First-principles data

IrZn4 [Im-3m, #229] was studied in r2SCAN, where its electronic DOS at the Fermi energy equals 0.48 per eV per atom.

Within r2SCAN, CoIr6Ru [P4/mmm, #123] is found to have an electronic DOS at the Fermi energy of 0.75 per eV per atom.

Within r2SCAN, FeNb4Si3 [I4/mcm, #140] is found to have an electronic DOS at the Fermi energy of 0.36 per eV per atom.

Mn2Te4Zn [Fd-3m, #227] was studied in r2SCAN+rVV10, where its electronic DOS at the Fermi energy equals 0.37 per eV per atom.

AuGaMg [F-43m, #216] was studied in r2SCAN, where its electronic DOS at the Fermi energy equals 0.37 per eV per atom.

Ac2Ni2Se [R-3m, #166] was studied in r2SCAN+rVV10, where its electronic DOS at the Fermi energy equals 0.82 per eV per atom.

Within r2SCAN, CaMg5Rh2 [Immm, #71] is found to have an electronic DOS at the Fermi energy of 0.41 per eV per atom.

Within r2SCAN, B7Cl7Pr8 [P-1, #2] is found to have an electronic DOS at the Fermi energy of 0.24 per eV per atom.

CCrV [P21212, #18] was studied in r2SCAN, where its electronic DOS at the Fermi energy equals 0.59 per eV per atom.

Cu2La2P3 [C2/m, #12] was studied in r2SCAN, where its electronic DOS at the Fermi energy equals 0.028 per eV per atom.

Within r2SCAN, AgCaSr [Pnma, #62] is found to have an electronic DOS at the Fermi energy of 0.73 per eV per atom.

Al5Au3Ba2 [Ibam, #72] was studied in r2SCAN, where its electronic DOS at the Fermi energy equals 0.49 per eV per atom.

CrFeGa2Rh4 [P4/mmm, #123] was studied in r2SCAN, where its electronic DOS at the Fermi energy equals 0.24 per eV per atom.

Within r2SCAN+rVV10, BCl2Zr2 [R-3m, #166] is found to have an electronic DOS at the Fermi energy of 0.23 per eV per atom.

Within r2SCAN, Ca2Ni3PdSn4 [P-4m2] is found to have an electronic DOS at the Fermi energy of 0.50 per eV per atom.

BiIn4Sn2 [R-3m, #166] was studied in r2SCAN, where its electronic DOS at the Fermi energy equals 0.45 per eV per atom.

Within r2SCAN+rVV10, Ag3Br6Cl2Os [C2/m, #12] is found to have an electronic DOS at the Fermi energy of 0.13 per eV per atom.

AlHf4Pt [I422, #97] was studied in r2SCAN, where its electronic DOS at the Fermi energy equals 0.92 per eV per atom.

Within r2SCAN, InLa5Pd2 [I4/mcm, #140] is found to have an electronic DOS at the Fermi energy of 0.83 per eV per atom.

B3IrTa [Cmcm, #63] was studied in r2SCAN, where its electronic DOS at the Fermi energy equals 0.24 per eV per atom.

L12 Mn3Ir [Pm-3m] was studied in r2SCAN, where its electronic DOS at the Fermi energy equals 0.37 per eV per atom.

Within r2SCAN, Ag2Al7Ca2Y [R-3m, #166] is found to have an electronic DOS at the Fermi energy of 0.36 per eV per atom.

PdV5 [Cmmm, #65] was studied in r2SCAN, where its electronic DOS at the Fermi energy equals 0.82 per eV per atom.

Within r2SCAN, NiPt3 [R-3m, #166] is found to have an electronic DOS at the Fermi energy of 0.77 per eV per atom.

AlScTiZn [I-4m2, #119] was studied in r2SCAN, where its electronic DOS at the Fermi energy equals 0.36 per eV per atom.

Within r2SCAN, NiTaV [Amm2, #38] is found to have an electronic DOS at the Fermi energy of 0.86 per eV per atom.

Ca2Mg [P4/mmm, #123] was studied in r2SCAN, where its electronic DOS at the Fermi energy equals 0.90 per eV per atom.

MgPd4Pt [Cmmm] was studied in r2SCAN, where its electronic DOS at the Fermi energy equals 1.06 per eV per atom.

Within r2SCAN, Al4Fe5Ta [P4/mmm, #123] is found to have an electronic DOS at the Fermi energy of 0.36 per eV per atom.

MoTa3 [Pmma, #51] was studied in r2SCAN, where its electronic DOS at the Fermi energy equals 0.86 per eV per atom.

Within r2SCAN, Al5Si [P-62m, #189] is found to have an electronic DOS at the Fermi energy of 0.39 per eV per atom.

Within r2SCAN, AgZn4Ga [C2/c] is found to have an electronic DOS at the Fermi energy of 0.25 per eV per atom.